DFT results

Within r²SCAN, the point defect As_N in Ti₃ZnN (#194) (1-in-6 replacement) is found to have a ΔE_sub of 5.34 eV. Within GGA-PBEsol, the (110) MnP-type NiGe surface (t_film = 8.7 Å) is found to have an E_vac − EF of 4.56 eV. the (112̄0) MgCuAs surface (#156) (t_film = 8.2 Å) was studied in HSE03, where its calculated minimum vertical band gap equals 0.577 eV. Fe3Pt4Ni2 (C2/m) was studied in optB88-vdW, where its calculated band gap equals 0.00 eV. The point defect Al_Fe in FeCo₈Ni (#6) (1-in-4 replacement) was studied in GAM (remark: doubtful: it includes the strain energy of another functional's geometry), where its ΔE_sub equals -0.76 eV. A neutral Pt-on-Sc antisite in Mg2Sc2Pt3 (R-3m) (49-atom cell) was studied in r2SCAN-L, where its density of electronic states g(E) within roughly 0.4 eV on either side of the Fermi level equals 0.463 states/eV per atom. The neutral point defect V_P in BaAlP₂O₈ (#164) (vs. pure elements, 36 atoms/cell) was studied in mBEEF (remark: doubtful: it includes the strain energy of another functional's geometry), where its formation energy equals 14.76 eV. Within HSE, the neutral point defect Hfᵢ in ordered Hf₂BiAs₀.₅P₀.₅ (#164) (vs. pure elements, 32 atoms/cell) (remark: doubtful: it includes the strain energy of another functional's geometry) is found to have a formation energy of 4.14 eV. The point defect Se_S (next to 3 Al and 1 Zn) in ZnAl₅S₈ (#216) (1-in-32 replacement) was studied in rMS-RPBEl (remark: doubtful: it includes the strain energy of another functional's geometry), where its ΔE_sub equals 0.47 eV. Within DFT-LDA, the (010) CoFe surface (#67) (t_film = 5.9 Å) is found to have an E_vac − EF of 5.02 eV. ordered Ba₀.₅Sr₀.₅ZnSn (#164) was studied in r²SCAN, where its length of lattice vector a equals 4.653 Å and its length of lattice vector c equals 9.567 Å. Within SevenNet-0 (machine-learned potential), the point defect Hg_In (site 3 of 8) in ordered InP₀.₃₇₅As₀.₆₂₅ (#156) (1-in-24 replacement) is found to have a ΔE_sub of 0.62 eV. Within r²SCAN, SrZn₃ (#59) is found to have a length of lattice vector a of 4.283 Å, a b-axis length of 6.913 Å, a length of lattice vector c of 6.023 Å, a density ρ of 5.284 g/cm3, a mean nearest-neighbour distance of 2.748 Å and a minimum interatomic distance of 2.560 Å. Within HISS+SOC, the point defect Pb_Sn in AuSnInSe₃ (#63) (1-in-6 replacement) is found to have a calculated maximum bandgap in the neighbourhood of the Fermi energy of 1.072 eV and a calculated HOMO-LUMO energy gap ΔEHL of 1.072 eV. ZrPtGe (#62) was studied in optB86b-vdW, where its density of electronic states g(E) within roughly 0.4 eV on either side of the Fermi level equals 0.295 states/eV per atom. Within r²SCAN, the neutral point defect Si_N (next to 1 Ge) in ordered Sn₁.₅Ge₀.₅SiN₄ (#160) (vs. pure elements, 28 atoms/cell) is found to have a formation energy of 7.48 eV. Within PET-OMAD-S (machine-learned potential), Ti₄Nb₂Mo (#2) is found to have a bulk elastic modulus of 124 GPa. HfTiAg10 (I4/mmm) was studied in r²SCAN, where its density ρ equals 10.29 g/cm3, its mean nearest-neighbour distance equals 2.898 Å, its length of lattice vector a equals 4.140 Å, its length of lattice vector c equals 24.58 Å, its mean bond length at the Hf site for 12-fold coordination equals 2.939 Å and its mean bond length at the Ti site for 12-fold coordination equals 2.939 Å. the (100) Ag₂CdGeS₄ surface (#121) (t_film = 8.4 Å) was studied in HSE12, where its calculated band gap equals 1.66 eV. In the lab, bulk Ag2CdGeS4 (orthorhombic, Pna2_1, Pna21) shows a band gap of 2.32 eV. CaAg2SnS4 (I-42m) was studied in vdW-DF2, where its calculated band gap equals 0.95 eV. Within DFT-LDA, a sheet of LiScI4 (C2/m) (2 layers) is found to have a calculated minimum vertical band gap of 1.458 eV. the (112̄0) RuTlF₆ surface (#166) (t_film = 3.9 Å) was studied in HSE, where its surface energy equals 0.07 J/m2. The neutral point defect V_Hf (site 1 of 2) in Hf₄CuGaC₂ (#187) (vs. pure elements, 32 atoms/cell) was studied in PET-MAD-S 1.6 (machine-learned potential), where its formation energy equals 4.66 eV. Fe substituting for Rh in ScRhPtSn (I-4m2) (1 in 8) was studied in r²SCAN, where its ΔE_sub equals 2.04 eV.